DFT results

Q: What does DFT-PBEsol give for the (0001) surface plane of Cu3In (space group No. 194) (8.6 Å film)?
A: The vacuum work function is 4.65 eV.

Q: What does vdW-DF2 give for the (100) surface plane of SrPtAuAl5 (space group No. 44) (4.1 Å film)?
A: The vacuum work function is 3.37 eV.

Q: What does DFT-HSE06 give for the (11-20) surface plane of IrB3 (space group No. 194) (7.3 Å film)?
A: The vacuum work function is 5.37 eV.

Task: estimate the DFT-PBEsol result for the (100) surface of YAg2GaAl (space group P4/nmm) (4.1 Å film).
Answer: vacuum work function 4.19 eV

Q: What does DFT-HSE06 give for the (001) surface plane of Pd6CuAl2 (space group No. 69) (6.1 Å film)?
A: The vacuum work function is 4.69 eV.

Q: What does DFT-HSE06 give for a (100) film of Pd2ZnIn2 (about 10 Å thick (on the ordered crystal's own axes), with Mg for the outermost In)?
A: The vacuum work function is 3.83 eV.

Q: What does DFT-r2SCAN give for the (11-20) surface plane of Ba3Au (space group No. 166) (11.5 Å film)?
A: The vacuum work function is 2.38 eV.

Q: What does DFT-r2SCAN give for the (110) surface plane of Fe2Pt4Ni3 (space group No. 12) (10.2 Å film)?
A: The vacuum work function is 4.66 eV.

Q: What does HSEsol give for the (10-11) surface plane of Ti2Ta (space group No. 191) (11.3 Å film) (remark: doubtful: a label or description may not fit the structure that was computed)?
A: The vacuum work function is 4.57 eV.

Task: estimate the optB86b-vdW result for the (100) surface of Pu2Pt2In (space group P4/mbm) (3.8 Å film) (remark: not the ground state).
Answer: vacuum work function 3.01 eV

Task: estimate the DFT-PBEsol result for a (001) film of Y2Sb (about 8 Å thick, with Sc for the outermost Y).
Answer: vacuum work function 3.14 eV

Task: estimate the DFT-HSE06 result for the (10-11) surface plane of Ir (space group No. 166) (11.7 Å film).
Answer: vacuum work function 5.48 eV
Experimentally, Ir (phase not stated) has a work function of 5.4 eV (Richardson work function, thermionic emission).

Task: estimate the DFT-r2SCAN result for the (100) surface plane of ZrS (space group No. 129) (8.9 Å film).
Answer: vacuum work function 3.18 eV

Q: What does vdW-DF2 give for a (110) film of Hf5RuRh4 (about 9 Å thick, with Ni for the outermost Rh)?
A: The vacuum work function is 3.52 eV.

Q: What does DFT-HSE06 give for the (110) surface plane of MnNi2Zn (space group No. 225) (8.0 Å film)?
A: The vacuum work function is 4.28 eV.

Q: What does DFT-r2SCAN give for the (001) surface plane of Ti4In2C (space group No. 141) (19.1 Å film)?
A: The vacuum work function is 4.09 eV.

Q: What does DFT (LDA) give for the (110) surface plane of V2MoRu3 (space group No. 123) (8.2 Å film)?
A: The vacuum work function is 4.58 eV.

Task: estimate the DFT-HSE06 result for the (10-10) surface plane of BaAg2Al (space group No. 194) (4.0 Å film).
Answer: vacuum work function 3.34 eV

Task: estimate the DFT-HSE06 result for the (110) surface plane of Sc4PdAg3 (space group No. 123) (4.7 Å film).
Answer: vacuum work function 3.50 eV

Q: What does r²SCAN+rVV10 give for the (010) surface of La3NiSi3 (space group Imm2) (6.5 Å film)?
A: The vacuum work function is 3.70 eV.

Q: What does DFT-r2SCAN give for the (110) surface plane of ScNbCo2 (space group No. 123) (8.6 Å film) (remark: doubtful)?
A: The vacuum work function is 3.96 eV.

Q: What does DFT-PBEsol give for the (100) surface of Pd2Au5Ag2 (space group C2/m) (8.5 Å film) (remark: doubtful)?
A: The vacuum work function is 4.94 eV.

Q: What does r²SCAN-L give for the (110) surface plane of TiAu2Zn2 (space group No. 63) (8.2 Å film)?
A: The vacuum work function is 4.19 eV.

Q: What does DFT (LDA) give for a (100) film of ZrAgAl (about 11 Å thick, with Pd for the outermost Ag)?
A: The vacuum work function is 4.15 eV.

Task: estimate the r²SCAN+SOC result for the (110) surface plane of TaNbW2 (space group No. 225) (4.5 Å film).
Answer: vacuum work function 4.63 eV

Q: What does DFT-PBEsol give for the (11-20) surface plane of RhCo3Pt (space group No. 160) (5.2 Å film)?
A: The vacuum work function is 4.78 eV.

Q: What does BEEF-vdW give for the (010) surface plane of Hf6CoPd2 (space group No. 38) (20.6 Å film)?
A: The vacuum work function is 4.34 eV.

Task: estimate the r²SCAN+SOC result for the (0001) surface of TaZn3 (space group P63/mmc) (11.1 Å film).
Answer: vacuum work function 4.28 eV

Task: estimate the DFT-PBEsol result for the (110) surface plane of lautite (CuAsS) (3.6 Å film).
Answer: vacuum work function 5.07 eV

Q: What does DFT-r2SCAN give for the (11-20) surface plane of Ni2CuAl4 (space group No. 160) (6.9 Å film)?
A: The vacuum work function is 4.29 eV.

Q: What does DFT-HSE06 give for the (110) surface of IrRh2Pt (space group P4/mmm) (5.7 Å film)?
A: The vacuum work function is 5.27 eV.

Task: estimate the AM05 result for the (001) surface plane of VNbO4 (space group No. 12) (6.2 Å film) (remark: doubtful).
Answer: vacuum work function 3.75 eV